| Formula | Space group | Case | Functional | Result |
|---|---|---|---|---|
| BiSbOS2 | Ima2 | on the lattice of YBiOS2 | r2SCAN | lowest optical phonon at the zone centre (negative if imaginary) -135.0 cm⁻¹; mean electronic relative permittivity 12.92; long-wavelength refractive index (mean over directions) 3.595 |
| ordered AuIn0.5Ga0.5O2 | P-6m2 | - | HSE06 | calculated smallest direct gap 2.584 eV |
| ZrNbN2 | Pmma | on the lattice of TaNbN2 | PBEsol | electron-phonon coupling constant λ 0.341; electrons' mean free path at 300 K 7.885 nm |
| Co4CuAgAl2 | Cmmm | - | r2SCAN | volume 12.6 Å³/atom |